First-principles data

Boltzmann equation in r2SCAN gives monoclinic ZnAs2 (temperature: 300) an average κL (r2SCAN, 300 K) of 8.2 W m⁻¹ K⁻¹, a lattice thermal conductivity along the least conductive direction at room temperature (BTE, r2SCAN) of 7.17 W m⁻¹ K⁻¹, a κph anisotropy ratio (max/min, 300 K, r2SCAN-BTE) of 1.43, a mean phonon Γ/ω at room temperature (r2SCAN BTE) of 1.02 % and an off-diagonal share of the lattice thermal conductivity at room temperature from r2SCAN Boltzmann transport of 2.48 %.

DFT (r2SCAN) predicts that Cs2Th3Te6 (C2/m) has an unscreened plasma frequency ωp from the r²SCAN functional of 2.02 eV, a ρ(300 K) for 8 nm × 8 nm wire from r2SCAN of 298.5 μΩ·cm, a phonon contribution to the resistivity at 77 K (Ziman formula, r2SCAN meta-GGA) of 95.11 μΩ·cm, a Drude relaxation time at room temperature (r2SCAN) of 3.1 fs, a phonon-limited (1/ρ)(dρ/dT) at room temperature from r2SCAN of 0.336 % per K and a resistivity anisotropy ρ_max/ρ_min (r2SCAN) of 9.73.

DFT (r2SCAN) gives FeCoSi (P-3m1) a net spin moment of 1.00 μB/atom.

perturbation theory (r2SCAN) gives 1T-SnSe2 (temperature: 900, bands: hse06, carriers: holes, doping: 19) an ε∞ (AMSET input) of 9.2.